r2SCAN gives GaBiO3 [Cmc21] a calculated min. direct gap of 3.55 eV.

HSE06 gives BeCu2SiTeSe3 [Pc] a calculated min. direct gap of 2.55 eV and a mass density of 5.19 g cm⁻³.